[WC] iridium germanide (IrGe) in P213, #198: density of states within about 0.2 eV of the Fermi energy = 0.179 states/eV per atom
[AM05] strontium scandium ruthenium germanide (SrScRu2Ge2) in P4mm, #99: density of states within about 0.2 eV of the Fermi energy = 0.596 states/eV per atom
[OFR2] Ti2AgPdGa2 in P-6m2, at 12 GPa: density of states within about 0.2 eV of the Fermi energy = 0.666 states/eV per atom
[HSEsol] Nb-Pt compound NbPt2 in Immm, #71: density of states within about 0.2 eV of the Fermi energy = 0.397 states/eV per atom, ⟨vF⟩ = 8.222 10⁵ m/s
[DFT-PBEsol] hafnium niobium nitride (HfNb2N) in P4/nmm, #129, under biaxial strain of +2% in the (001) plane (remark: doubtful: the average over energy may be far from the value at the Fermi level itself, and can even change the other way): density of states within about 0.2 eV of the Fermi energy = 0.690 states/eV per atom
[r²SCAN-L] titanium platinum phosphide (TiPt5P) in P4/mmm, #123, [110]–[001] shear strain: +0.75%: density of states within about 0.2 eV of the Fermi energy = 0.624 states/eV per atom, energy relative to the unstrained structure = 0.137 meV/atom, shear stress τ = 0.371 GPa
[DFT-PBEsol] AuGeTe4 in C2/m, #12, under biaxial strain of +1.2% in the (010) plane: density of states within about 0.2 eV of the Fermi energy = 0.536 states/eV per atom, energy relative to the unstrained structure = 2.132 meV/atom, mean in-plane stress σ∥ (positive = tensile) = 1.069 GPa
[vdW-DF2] Mn-Pd compound MnPd5 in P-62m, #189, [1-100]–[11-20] shear strain: +4.5% (remark: not the ground state): density of states within about 0.2 eV of the Fermi energy = 1.099 states/eV per atom, spin polarisation near the Fermi level = 11.31 %, max. atomic spin moment ms = 4.061 μB